Calculated properties

| Formula | Space group | Case | Theory | Remark | Result | observed |
|---|---|---|---|---|---|---|
| MnAu<sub>6</sub>Ag<sub>2</sub> intermetallic | C2/m | - | r²SCAN | - | density of electronic states g(E) within roughly 0.4 eV on either side of the Fermi level 0.273 states/eV per atom; spin polarization around the Fermi energy -4.41 %; max. atomic spin moment m<sub>s</sub> 4.215 Bohr magnetons | - |
| zirconium sulfide Zr<sub>2</sub>S | P6<sub>3</sub>/mmc | Sn substitutional on Zr (Sn<sub>Zr</sub>), site fraction 1/16 | GFN1-xTB (tight binding) | - | density of electronic states g(E) within roughly 0.4 eV on either side of the Fermi level 4.004 states/eV per atom | - |
| Ni<sub>9</sub>GeSb<sub>2</sub> | P4/mmm | Pt substitutional on Ni (Pt<sub>Ni</sub>) (site 4 of 4), 11.1% Pt substitution | rMS-RPBEl | - | density of electronic states g(E) within roughly 0.4 eV on either side of the Fermi level 0.708 states/eV per atom | - |
| PdTeI | P4<sub>2</sub>/mmc | Cu substitutional on Pd (Cu<sub>Pd</sub>), site fraction 1/8 | PBEsol | - | density of electronic states g(E) within roughly 0.4 eV on either side of the Fermi level 0.489 states/eV per atom | - |
| SnPtS<sub>2</sub>Te<sub>2</sub> | P3m1 | - | LDA | - | density of electronic states g(E) within roughly 0.4 eV on either side of the Fermi level 0.311 states/eV per atom | - |
| Re<sub>3</sub>SnS<sub>4</sub>Te<sub>4</sub> | R3m | P substitutional on S (P<sub>S</sub>) (next to 3 Re), site fraction 1/16 | HSE06 | - | density of electronic states g(E) within roughly 0.4 eV on either side of the Fermi level 0.319 states/eV per atom | - |
| SnC | P2/m | - | r²SCAN | - | density of electronic states g(E) within roughly 0.4 eV on either side of the Fermi level 0.064 states/eV per atom | - |
| rhodium | Fm-3m | - | optB88-vdW | - | density of electronic states g(E) within roughly 0.4 eV on either side of the Fermi level 1.449 states/eV per atom | - |
| Sc3RhAl3Si2 | P-62m | - | r2SCAN-L | - | density of electronic states g(E) within roughly 0.4 eV on either side of the Fermi level 0.354 states/eV per atom | - |
| SrNiCu<sub>2</sub> intermetallic | R3m | neutral Sr vacancy (V<sub>Sr</sub>), supercell of 32 atoms | r²SCAN | - | density of electronic states g(E) within roughly 0.4 eV on either side of the Fermi level 0.491 states/eV per atom | - |
| CaFePN | P4/nmm | Na substitutional on Ca (Na<sub>Ca</sub>), site fraction 1/8 | EV93 | - | density of electronic states g(E) within roughly 0.4 eV on either side of the Fermi level 0.334 states/eV per atom | - |
| molybdenum chromium carbide Mo<sub>5</sub>CrC<sub>6</sub> | Imm2 | P substitutional on C (P<sub>C</sub>) (next to 1 Cr and 5 Mo), site fraction 1/12 | r2SCAN-L | - | density of electronic states g(E) within roughly 0.4 eV on either side of the Fermi level 0.276 states/eV per atom | - |
| yttrium scandium arsenide Y<sub>2</sub>ScAs<sub>2</sub> | P4/mbm | P substitutional on As (P<sub>As</sub>), site fraction 1/12 | PBEsol | - | density of electronic states g(E) within roughly 0.4 eV on either side of the Fermi level 0.741 states/eV per atom | - |
| yttrium cadmium selenide YCd<sub>7</sub>Se<sub>8</sub> | Fmm2 | two dopants in close proximity | PBEsol | - | density of electronic states g(E) within roughly 0.4 eV on either side of the Fermi level 0.141 states/eV per atom | - |
| yttrium zirconium antimonide Y<sub>5</sub>ZrSb<sub>6</sub> | C2/m | neutral Zr on the Y site (Zr<sub>Y</sub>) (site 2 of 3), supercell of 36 atoms | r2SCAN+D3(BJ)-ATM | - | density of electronic states g(E) within roughly 0.4 eV on either side of the Fermi level 0.320 states/eV per atom | - |
| Zr<sub>2</sub>Ta<sub>4</sub>C<sub>5</sub>Si | Pm | neutral C vacancy (V<sub>C</sub>) (site 1 of 5), supercell of 24 atoms | r²SCAN | - | density of electronic states g(E) within roughly 0.4 eV on either side of the Fermi level 0.360 states/eV per atom | - |
| tantalum palladium selenide Ta<sub>2</sub>PdSe<sub>6</sub> | C2/m | - | r2SCAN-L | - | density of electronic states g(E) within roughly 0.4 eV on either side of the Fermi level 0.164 states/eV per atom | - |
| Ta<sub>2</sub>W<sub>2</sub>SSe<sub>7</sub> | P3m1 | Sb substitutional on Se (Sb<sub>Se</sub>) (site 3 of 7), site fraction 1/21 | rVV10 | - | density of electronic states g(E) within roughly 0.4 eV on either side of the Fermi level 0.527 states/eV per atom | - |
| Pt2Ge | P31m | - | GAM | - | density of electronic states g(E) within roughly 0.4 eV on either side of the Fermi level 0.211 states/eV per atom | - |
| hafnium tungsten titanium oxide HfW<sub>2</sub>TiO<sub>8</sub> | Imm2 | neutral O vacancy (V<sub>O</sub>) (site 1 of 4), supercell of 36 atoms | PBEsol | doubtful: the cell isn't fully relaxed | density of electronic states g(E) within roughly 0.4 eV on either side of the Fermi level 0.407 states/eV per atom | - |
| palladium silver oxide PdAgO<sub>3</sub> | Cmmm | - | r2SCAN-L | - | density of electronic states g(E) within roughly 0.4 eV on either side of the Fermi level 0.404 states/eV per atom | - |
| Mg<sub>4</sub>In<sub>3</sub> intermetallic | P6<sub>3</sub>/m | Cu substitutional on Mg (Cu<sub>Mg</sub>) (next to 9 In and 3 Mg), site fraction 1/16 | r²SCAN | - | density of electronic states g(E) within roughly 0.4 eV on either side of the Fermi level 0.366 states/eV per atom | - |
| Mo6CoAg | Pm-3 | neutral Co-on-Ag antisite, 32-atom cell | HSE12s | - | density of electronic states g(E) within roughly 0.4 eV on either side of the Fermi level 0.541 states/eV per atom; spin polarization around the Fermi energy 6.00 %; max. atomic spin moment m<sub>s</sub> 2.590 Bohr magnetons | - |
| strontium lanthanum rhodium nitride SrLaRh<sub>2</sub>N<sub>2</sub> | P-4m2 | - | HISS | - | density of electronic states g(E) within roughly 0.4 eV on either side of the Fermi level 0.280 states/eV per atom | - |
| In<sub>3</sub>Ga<sub>3</sub>AsSb<sub>5</sub> | Cm | - | r²SCAN | - | density of electronic states g(E) within roughly 0.4 eV on either side of the Fermi level 0.053 states/eV per atom | - |
| Ba2AgAu4Sb3 | C222 | Pt substituting for Au (site 3 of 3), 1 in 12 | MS-PBEl | - | density of electronic states g(E) within roughly 0.4 eV on either side of the Fermi level 0.307 states/eV per atom | - |
| Heusler VNi<sub>2</sub>Al | - | Hg substitutional on Al (Hg<sub>Al</sub>), site fraction 1/8 | r²SCAN | - | density of electronic states g(E) within roughly 0.4 eV on either side of the Fermi level 0.904 states/eV per atom | - |
| C15 ZrFe<sub>2</sub> | Fd-3m | - | SCAN | - | density of electronic states g(E) within roughly 0.4 eV on either side of the Fermi level 0.632 states/eV per atom; spin polarization around the Fermi energy -10.60 %; max. atomic spin moment m<sub>s</sub> 2.366 Bohr magnetons | ordered moment 1.56 μB (MgCu2 type, for Fe) |
| Pd2Si | P31m | - | r2SCAN+rVV10 | - | density of electronic states g(E) within roughly 0.4 eV on either side of the Fermi level 0.198 states/eV per atom | - |
| NbW<sub>3</sub>S<sub>6</sub>Se<sub>2</sub> | Imm2 | Mo substitutional on W (Mo<sub>W</sub>) (next to 6 S), site fraction 1/6 | HSE06+D3(BJ) | - | density of electronic states g(E) within roughly 0.4 eV on either side of the Fermi level 0.192 states/eV per atom | - |
| CuAl2-type Ta<sub>2</sub>Ni | - | Li substitutional on Ni (Li<sub>Ni</sub>), site fraction 1/8 | PBEsol | - | density of electronic states g(E) within roughly 0.4 eV on either side of the Fermi level 0.953 states/eV per atom | - |
| 4H(b)-tantalum diselenide | - | Au substitutional on Ta (Au<sub>Ta</sub>) (site 1 of 2), 25% Au substitution | r2SCAN+rVV10 | - | density of electronic states g(E) within roughly 0.4 eV on either side of the Fermi level 0.617 states/eV per atom | - |